At the PBEsol+DMFT at 600 K with a fixed double counting, paramagnetic level, Co7Se8 in P-3m1 (double counting: fixed, kelvin: 600) shows a DMFT spectral gap in the paramagnetic state of 0.0 eV, an effective mass enhancement from dynamical mean-field theory of 2.3, an electronic specific heat coefficient γ per formula unit from dynamical mean-field theory of 82.8 mJ/(mol K²), a largest dynamically screened local magnetic moment along a single axis in the paramagnetic phase (DMFT) of 0.9 μ_B and a maximum DMFT instantaneous local moment √⟨m_z²⟩ of 1.62 μ_B.
According to r²SCAN+U, Cs3Mo2Br9 in P-3m1 has a ρ of 4.48 g cm⁻³ and a decomposition energy (negative if stable) of 43 meV atom⁻¹.